Calculated properties

Formula & Space group & System & Functional & Remark & Result \\
\hline
a-SiO2 at a surface coverage of 4.1 OH/nm² & - & reaction O-H* + O-Mg(OH)* → (O)2Mg* + H2O (condensation; following O-H* + MgCp2 → O-Mg(C5H5)* + CpH and then O-Mg(C5H5)* + H2O → O-Mg(OH)* + CpH; the grafted Mg is bonded to one O and two OH of the surface), computational cell spanning 1.45 nm^2 & HSE06-D3(BJ)//r²SCAN+rVV10 & not checked against measurements; one patch of a glass that a learned potential made; the starting surface has a lower form & reaction energy to the separated products 0.92 eV; ΔEr to the adsorbed state, before desorption -0.12 eV; desorption energy of the gaseous byproduct 1.05 eV \\
the reaction ZrF3* → ZrF2* + F* on Al-terminated D023-ZrAl3(110) & - & - & harmonic transition-state theory on RPBE//rev-vdW-DF2 & - & decadic logarithm of the forward rate coefficient in s⁻¹ at 200 °C 6.5; decadic logarithm of the forward rate coefficient in s⁻¹ at 300 °C 7.7; decadic logarithm of the forward rate coefficient in s⁻¹ at 400 °C 8.5; log₁₀(k_−1/s⁻¹), reverse step, per site with θ = 1 for each reacting adsorbate, T = 300 °C 6.9 \\
amorphous GaZnO_x (Ga/Zn = 2/1) & - & Zn atom (neighbours O at 1.87, 1.92, 1.94 and 2.46 Å; nearest metal Ga at 2.82 Å; 2.81 Å from the defect) at interstitial H (charge +1; as a hydroxyl; nearest metals Ga at 2.3 Å, Ga at 2.5 Å, Ga at 2.5 Å, Ga at 2.7 Å and Zn at 2.8 Å) & r²SCAN ΔSCF & not checked against measurements; a learned potential made the glass; includes a lasting rearrangement of the glass; without the cell's charged background, about 0.2 eV higher per unit of positive charge & zinc 2p core-level binding energy minus its mean value in the film without defects 0.65 eV \\
amorphous InGaZnO_x (In/Ga/Zn molar ratio 2/3/1) & - & O atom (bonded to 1 In and 2 Ga; 2.55 Å from the defect) at interstitial H (charge -1; as a hydroxyl; nearest metals Ga at 2.1 Å, Ga at 2.3 Å, In at 2.4 Å, Zn at 2.7 Å and Zn at 3.2 Å) & r2SCAN meta-GGA & such values missed their lab check; a learned potential made the glass; the structure isn't a minimum in HSE06; metals trap two of the electrons, and in HSE06 such forms are almost never as stable as charge +1 & electric quadrupole coupling constant C_Q of the O-17 nucleus 6.11 MHz; ηQ 0.07 \\
TiN/o-ZrO2/TiN stack in short circuit ((001)-oriented Pca2_1 film, Ti-terminated (111) electrodes) & - & 8 cation planes thick, rock-salt TiN strained to fit the film, abrupt single-domain model, polarization counted from cubic fluorite, with 1/2 O removed and 1/2 F added for each outermost cation at its top interface, polarized away from the top interface & RPBE on r²SCAN+rVV10 geometries & not checked against measurements; a band edge is near the Fermi level in r2SCAN+rVV10, so carriers may spill into the film; electrons in the film probably pin an interface's barrier; a band edge is near the Fermi level in r2SCAN+rVV10, so carriers may spill into the film in the reference capacitor; electrons in the film probably pin an interface's barrier in the reference capacitor & Δ(E_CBM − EF) at the top interface relative to the stoichiometric termination -0.06 eV \\
amorphous-phase TiO2 & - & reaction Ti-O + H2S → Ti-SH + H-O of one molecule with one Ti-O bond, attack on Ti bonded to 6 O, cleaving one typical 1.96 Å bond to O that links 3 Ti, at 99° and 102° to that bond & PBE0-D3(BJ) on r²SCAN+rVV10 geometries & barely checked against measurements; a learned potential made the glass; other bonds change too; probably about 0.2 eV too low, to judge by coupled cluster on molecules; the search is unsure in glasses with a metal; the attacked bond doesn't fully break & transition state energy ETS (referenced to the free gas and pristine glass) 3.12 eV; ETS − E(lowest state of the molecule beside the bond) 0.83 eV \\
initially clean Al(100) after adsorption of 12.6 S atoms per nm² & - & in-plane supercell area: 1.27 nm2 & r²SCAN+rVV10 & a rebuilt layer, which a real surface needn't reach & mean QTAIM (Bader) atomic charge of added S bonded to 3 Al -1.59 e; mean S-Al bond length for added S bonded to 3 Al 2.325 angstrom \\
CHF3 on CH3-terminated Si(111), all top-layer Si dangling bonds capped by CH3 & - & 0.87 intact molecules per nm² & rev-vdW-DF2//r²SCAN+rVV10 & not checked against measurements & adsorption energy E_ads (negative = exothermic) -0.13 eV \\
aluminum nitride (AlN) & - & Hf-Y pair (Hf_Al–Y_Al), charge 0, spin 1/2, about C1 symmetry, nucleus: N with 2 Al at 1.82 to 1.84 Å, 1 Hf at 2.02 Å and 1 Y at 2.19 Å, 2.02 Å from the atom with the most spin & DD-PBE0 on HSE06 geometries & - & ¹⁴N isotropic hyperfine coupling constant 1.40 MHz; ¹⁴N anisotropic hyperfine constant b (A∥ = a + 2b) 1.89 MHz; quadrupolar coupling constant CQ for nitrogen-14 0.98 MHz; local spin population from Voronoi analysis 0.056 electrons \\
the aqueous cleavage of the Si-N bond of Si(SiH3)2(NH2)-NHSiH3 (a cluster model of silicon-rich nitride) by water & - & 3 further explicit waters, in pure water, associative path & ωB97M-V/C-PCM//B3LYP-D4 & this method missed its lab check; ωB97M-V's Si-N barriers are far below those from measured etch rates & ΔG‡(25 °C, largest rise from reactants or any earlier minimum) 84.6 kJ mol⁻¹; log10 of the per-bond transition state theory rate in s⁻¹ at 25 °C in pure H2O -2.0 \\
gallium nitride (GaN) & - & Cd-S pair (Cd_Ga–S_N), charge +1, spin 1/2, about C1 symmetry, nucleus: Ga with 4 N at 1.94 Å, 1.94 Å from the atom with the most spin & r²SCAN on HSE06 geometries & the isotropic part lacks core polarization; in a test radical the isotropic part was over 25% off the all-electron value & Fermi contact term for ⁶⁹Ga -70.4 MHz; Ga-69 dipolar hyperfine constant A_dip (A∥ = A_iso + 2A_dip) 1.70 MHz \\
pristine palladium (111) substrate & - & surface Pd atom (bonded to 9 Pd, and to Zn of the adsorbate; level with the adsorbate-free surface's top heavy atom; one of 3 alike) beside the adsorbed product of the step ZnEt2 → ZnEt* + Et*, surface coverage 0.95 nm⁻² & r²SCAN on r²SCAN+rVV10 geometries & the product may have lower forms & net Bader charge of the palladium atom in the ground state -0.12 e; Pd Bader charge (core-hole state, incl. hole charge) 0.09 e; initial-state Pd 3d5/2 CLS range over like atoms (max − min) 0.06 eV \\
first intermediate species in the splitting of the Si–O linkage of SiF3–OSiH3 (a molecular cluster model of SiO2) by H3PO4 attack in water & - & 1 further explicit water, etchant at 1 mol/L, associative path; at this point: adduct & ωB97M-V/SMD//B3LYP-D4 & - & WBI of the Si–O bond to the leaving group 0.68; IAO net charge q(Si) of the central atom 2.03 e; IAO charge on the leaving O -1.01 e \\
4H-silicon carbide & - & Hg at the Si position, 4H polytype, charge 0, spin 1, on the hexagonal site of Si, about Cs symmetry, nucleus: C with 3 Si at 1.84 to 1.85 Å and 1 Hg at 2.21 Å, with the most spin & r²SCAN on HSE06 geometries & - & local spin population from Voronoi analysis 0.403 electrons \\
clean (-111) face of HfO2 in the monoclinic phase & - & Si atom (bonded to 2 H and N, and to O of the surface) of intact adsorbed trisilylamine, surface coverage 0.76 nm⁻² & PBEsol ΔSCF on r²SCAN+rVV10 geometries & not checked against measurements; at best metastable, as a reacted form is lower & Si 2p3/2 core-electron binding energy shift (ΔCEBE) relative to Si attached to 3 H and N in an isolated SiH3(NSi2H6) molecule -1.10 eV \\
(111) facet of In2O3 in the bixbyite structure, hydroxylated to 3.4 bridging OH per nm² & - & surface O atom (bonded to In, and to Sn of the adsorbate; accepting an H bond from O; 0.7 Å above the adsorbate-free surface's top heavy atom) beside the adsorbed product of the step O-Sn(NMe2)3* + H2O → O-Sn(NMe2)2(OH)* + HNMe2 (earlier: Sn(NMe2)4 binds at O-H and loses NMe2 as HNMe2), surface coverage 0.56 nm⁻² & r²SCAN on r²SCAN+rVV10 geometries & the product may have lower forms & net Bader charge of the oxygen atom in the ground state -1.25 e; O Bader charge (core-hole state, incl. hole charge) -0.77 e \\
amorphous GaZnO_x (Ga/Zn = 1/2) & - & Zn atom (bonded to 4 O; 3.84 Å from the defect) at an O vacancy holding one H (charge -1; as H on metal; the missing O was bonded to 1 Ga and 3 Zn; nearest metals Zn at 1.8 Å, Zn at 1.9 Å, Zn at 1.9 Å, Ga at 2.3 Å and Zn at 3.2 Å) & r2SCAN meta-GGA & such values missed their lab check; a learned potential made the glass; metals trap two of the electrons, and in HSE06 such forms are almost never as stable as charge +1 & ⁶⁷Zn C_Q -16.2 MHz; ηQ 0.51 \\
carbon (C) & #227 & Nb on a lattice site, charge -1, spin 1, about Td symmetry, nucleus: Nb with 12 C at 1.90 to 2.59 Å, part of the defect and with the most spin & HSE06 hybrid DFT & not checked against measurements & nuclear quadrupole coupling constant for niobium-93 0.00 MHz \\
ligand swap between (COD)Ru(CH2CHCH2)2 and Al(CH3)3 in the gas phase, forming (COD)Ru(CH2CHCH2)(CH3) + Al(CH2CHCH2)(CH3)2 & - & cod: 1,5-cyclooctadiene & PW6B95-D3(BJ)//ωB97X-D3(BJ) & not checked against measurements & ΔHr(T = 298 K) 126.2 kJ mol⁻¹ \\
OH-terminated amorphous InGaZnO4 (6.9 OH nm⁻²) & - & band of the C-H stretch of CH bonded to two C and O (one mode per cell) at the reacting site before the step O-AlMe(OiPr)* + H2O → O-Al(OH)(OiPr)* + CH4 (earlier: AlMe2(OiPr) monomer binds at O-H and loses Me as CH4), slab model with a cell area of 1.2 nm² & DFT (PBEsol) & one small patch, and a learned potential made the glass & mean bond length ⟨r⟩ of the stretching bonds 1.109 angstrom \\
amorphous Ga-Zn oxide (Ga:Zn = 1:1) & - & O atom (bonded to 1 Ga and 3 Zn at 1.90 to 2.03 Å), defect-free, quenched sample 3 & r²SCAN with semicore states & such values missed their lab check; a learned potential made the glass & electric quadrupole coupling constant C_Q of the O-17 nucleus 2.99 MHz \\
SiH3(NMe2) adsorbed on β-Si3N4(10-10) with 4.5 NH2 and 4.5 NH per nm² & - & 0.76 intact molecules per nm² & HSE06-D3//r²SCAN+rVV10 & not checked against measurements & adsorption energy E_ads (negative = exothermic) -0.62 eV \\
amorphous In-Ga-Zn oxide (In:Ga:Zn = 2:1:2) & - & In atom (bonded to 6 O; 2.77 Å from the defect) at interstitial H (charge +1; as a hydroxyl; nearest metals Zn at 2.4 Å, In at 2.7 Å, In at 2.7 Å, In at 2.8 Å and Zn at 2.9 Å) & r2SCAN meta-GGA & such values missed their lab check, which had only other elements; a learned potential made the glass & QCC C_Q for In-115 -323 MHz; ηQ 0.65 \\
amorphous InGaO_x (In/Ga = 3/1) & - & O atom (neighbours In at 2.06 Å (which has 6 O), In at 2.07 Å (6 O), In at 2.14 Å (4 O); 3.14 Å from the defect) at an O vacancy with one H 3.4 Å away (charge 0; as H on metal; the missing O was bonded to 2 In and 1 Ga; the metals nearest to the vacant site are In at 2.0 Å, In at 2.1 Å, In at 3.4 Å, In at 3.5 Å and In at 3.7 Å) & HSE06 on r²SCAN geometries & a learned potential made the glass; this form is never the stable one in HSE06 & atomic s spin population ρs in the PAW sphere 0.007 electrons; p-electron spin moment of the atom within its PAW sphere 0.078 electrons \\